Formula	Symmetry	Theory	Result
rhombohedral Co5FeTe6	R-3, rhombohedral	PET-OMat-S (machine-learned potential)	Voigt–Reuss–Hill shear modulus 50.64 GPa; E_VRH 129.0 GPa; Γ-point frequency of the computational cell's topmost phonon branch 219.4 cm^-1; mixing energy relative to CoTe and FeTe in the P63/mmc structure 1.634 meV atom⁻¹; Voigt-Reuss-Hill Poisson ratio ν_VRH 0.273; polycrystalline P-wave velocity 4.281 km/s
tetragonal AgNbHf	P4/nmm, tetragonal	PET-OMat-S (machine-learned potential)	Voigt–Reuss–Hill shear modulus 46.73 GPa; E_VRH 124.6 GPa; C11 171.7 GPa; C12 103.9 GPa; C13 96.38 GPa; C33 179.8 GPa
orthorhombic Ga5P4Sb	Imm2, orthorhombic	PET-MAD-S 1.6 (machine-learned potential)	Voigt–Reuss–Hill shear modulus 44.89 GPa; E_VRH 111.2 GPa; Voigt-Reuss-Hill Poisson ratio ν_VRH 0.239; hardness (Vickers, empirical estimate) 6.778 GPa; polycrystalline P-wave velocity 5.366 km/s; polycrystalline shear wave velocity 3.142 km/s
rhombohedral Ga5Zn3	R-3m, rhombohedral	MACE-MPA-0 (machine-learned potential)	Voigt–Reuss–Hill shear modulus 7.97 GPa; E_VRH 22.74 GPa; C11 55.24 GPa; C12 45.00 GPa; C13 50.64 GPa; C33 69.23 GPa
tetragonal GaIn2Zr3	P4/mmm, tetragonal	PET-OMat-S (machine-learned potential)	Voigt–Reuss–Hill shear modulus 44.68 GPa; E_VRH 115.7 GPa; C11 150.7 GPa; C12 56.45 GPa; C13 71.71 GPa; C33 145.8 GPa
Sr2In2O5	I-42m	MACE-MPA-0 (machine-learned potential)	Voigt–Reuss–Hill shear modulus 31.11 GPa; E_VRH 84.14 GPa; C11 124.4 GPa; C12 62.58 GPa; C13 89.96 GPa; C33 134.9 GPa
orthorhombic TiZrGe2O8	Immm, orthorhombic	r²SCAN	Voigt–Reuss–Hill shear modulus 120.5 GPa; E_VRH 308.0 GPa; Voigt-Reuss-Hill Poisson ratio ν_VRH 0.278; polycrystalline P-wave velocity 8.514 km/s; polycrystalline shear wave velocity 4.719 km/s
triclinic V3NbO10	P1, triclinic	GGA-PBEsol	Voigt–Reuss–Hill shear modulus 7.64 GPa; E_VRH 19.30 GPa; Γ-point frequency of the computational cell's topmost phonon branch 1057 cm^-1; mixing energy relative to V2O5 and Nb2O5 in the Cc structure 18.34 meV atom⁻¹; Voigt-Reuss-Hill Poisson ratio ν_VRH 0.263; polycrystalline P-wave velocity 3.055 km/s
AgAlSe2	R-3m	GGA-PBEsol	Voigt–Reuss–Hill shear modulus 14.89 GPa; E_VRH 41.35 GPa; C11 88.50 GPa; C12 28.95 GPa; C13 34.43 GPa
tetragonal Sn2NiCaGe	I4mm, tetragonal	MACE-MPA-0 (machine-learned potential)	Voigt–Reuss–Hill shear modulus 18.54 GPa; E_VRH 50.36 GPa; C11 86.51 GPa; C12 39.35 GPa; C13 48.19 GPa; C33 89.13 GPa
hexagonal Y4C2SSe	P-6m2, hexagonal	PET-OMAD-S (machine-learned potential)	Voigt–Reuss–Hill shear modulus 71.94 GPa; E_VRH 175.4 GPa; C11 188.6 GPa; C12 53.72 GPa; C13 58.53 GPa; C33 219.9 GPa
rhombohedral CsN3	R-3m, rhombohedral	GGA-PBEsol	Voigt–Reuss–Hill shear modulus 2.81 GPa; E_VRH 7.90 GPa; C11 16.54 GPa; C12 9.27 GPa; C13 12.55 GPa
tetragonal ZnPd2TiLa	I-4m2, tetragonal	SevenNet-l3i5 (machine-learned potential)	Voigt–Reuss–Hill shear modulus 17.35 GPa; E_VRH 49.14 GPa; C11 110.7 GPa; C12 86.40 GPa; C13 86.81 GPa; C33 144.1 GPa
Rb4BeP2	R-3m	PET-OMat-S (machine-learned potential)	Voigt–Reuss–Hill shear modulus 7.32 GPa; E_VRH 18.87 GPa; C11 26.34 GPa; C12 10.54 GPa; C13 6.13 GPa; C33 35.91 GPa
tetragonal In4PdNi	P4/mmm, tetragonal	PET-OMat-S (machine-learned potential)	Voigt–Reuss–Hill shear modulus 26.27 GPa; E_VRH 70.38 GPa; C11 107.8 GPa; C12 55.37 GPa; C13 56.22 GPa; C33 106.7 GPa
tetragonal AlYLi2O4	I-42m, tetragonal	PET-OMAD-S (machine-learned potential)	Voigt–Reuss–Hill shear modulus 55.01 GPa; E_VRH 141.6 GPa; C11 322.1 GPa; C12 73.84 GPa; C13 61.38 GPa; C33 105.5 GPa
trigonal AlGa4BSb6	P3m1, trigonal	PET-MAD-S 1.6 (machine-learned potential)	Voigt–Reuss–Hill shear modulus 33.77 GPa; E_VRH 83.87 GPa; C11 101.0 GPa; C12 31.82 GPa; C13 25.16 GPa; C33 121.5 GPa
cubic Ni4PdFe	F-43m, cubic	MACE-MPA-0 (machine-learned potential)	Voigt–Reuss–Hill shear modulus 80.89 GPa; E_VRH 213.3 GPa; C11 286.8 GPa; C12 150.8 GPa; C44 90.82 GPa; Voigt-Reuss-Hill Poisson ratio ν_VRH 0.319
tetragonal Ni4CuRh3	P4/mmm, tetragonal	MACE-MPA-0 (machine-learned potential)	Voigt–Reuss–Hill shear modulus 90.96 GPa; E_VRH 237.0 GPa; C11 333.2 GPa; C12 119.8 GPa; C13 164.8 GPa; C33 245.0 GPa
tetragonal AuNaRb2O	P4/mmm, tetragonal	GGA-PBEsol	Voigt–Reuss–Hill shear modulus 12.69 GPa; E_VRH 31.84 GPa; C11 43.99 GPa; C12 6.34 GPa; C13 10.43 GPa
orthorhombic SnGeSi2O8	Cmmm, orthorhombic	PET-OMAD-S (machine-learned potential)	Voigt–Reuss–Hill shear modulus 142.9 GPa; E_VRH 359.1 GPa; Voigt-Reuss-Hill Poisson ratio ν_VRH 0.256; polycrystalline P-wave velocity 8.820 km/s; polycrystalline shear wave velocity 5.050 km/s; elastic Debye temperature θ_D 795.1 K
rhombohedral In7P6As	R3m, rhombohedral	PET-MAD-S 1.6 (machine-learned potential)	Voigt–Reuss–Hill shear modulus 28.70 GPa; E_VRH 74.81 GPa; C11 108.7 GPa; C12 44.30 GPa; C13 36.94 GPa; C33 116.9 GPa
cubic La3MgO	Pm-3m, cubic	PET-OMAD-S (machine-learned potential)	Voigt–Reuss–Hill shear modulus 16.71 GPa; E_VRH 45.43 GPa; C11 82.83 GPa; C12 39.12 GPa; C44 13.96 GPa; Voigt-Reuss-Hill Poisson ratio ν_VRH 0.359
rhombohedral TaSc6O12	R-3, rhombohedral	GGA-PBEsol	Voigt–Reuss–Hill shear modulus 68.21 GPa; E_VRH 180.3 GPa; C11 252.6 GPa; C12 135.4 GPa; C13 109.1 GPa; C33 305.6 GPa